We ran r2SCAN on hexagonal MoBe2C2 [P6_3/mmc] and found that its average volume per atom is 8.1 A^3/atom.

When TlPSe2S [Cmmm] is calculated with r2SCAN+rVV10, the mass density is 5.02 g/cc, the E_compound − E_competing phases is 69 meV/atom and the cohesive energy is 3.12 eV atom⁻¹.

We ran r2SCAN on PdNb2O6 [Immm] and found that its mass density is 5.84 g/cc, its E_compound − E_competing phases is 97 meV/atom and its cohesive energy is 6.06 eV atom⁻¹.

We ran r2SCAN+rVV10 on triclinic Tl3SbTe3 [P1] and found that its εs is 102.1.

We ran r2SCAN on NbW2B4 [Immm] and found that its average volume per atom is 9.8 A^3/atom.

When hexagonal CsK4LiSb2 [P6_3/mmc] is calculated with DD-r2SCANH with spin-orbit coupling, the calculated band gap is 1.60 eV.

We ran r2SCAN on rhombohedral Ti3NH4 [R-3m] and found that its phonon-limited resistivity along the most conductive direction at 300 K is 15.66 μΩ·cm, its ratio of the largest to the smallest principal resistivity is 1.19, its ρph(77 K) from Ziman's formula with r2SCAN is 1.30 μΩ·cm, its r2SCAN relative temperature coefficient of the electron-phonon resistivity, d(ln ρ)/dT, at 300 K is 0.449 % per K, its Drude relaxation time at 300 K (r2SCAN) is 13.5 fs and its r2SCAN plasma frequency is 4.55 eV.

We ran HSE06 on Na2LuInO4 [R-3m] and found that its calculated band gap is 3.78 eV.

When double perovskite NaBa2ReO6 is calculated with r2SCAN, the formation energy is -2.55 eV atom⁻¹.

When Hf2Zn [I4/mmm] is calculated with r2SCAN, the ρ(300 K) for 8 nm × 8 nm wire from r2SCAN is 37.8 μΩ·cm.

When tetragonal LiNi3Al4 [P4/mmm] is calculated with r2SCAN, the ρ(300 K) for 8 nm × 8 nm wire from r2SCAN is 19.2 μΩ·cm.

When Pb2BrCl3 [P21/m] is calculated with r2SCAN, the ion-clamped dielectric constant is 5.06.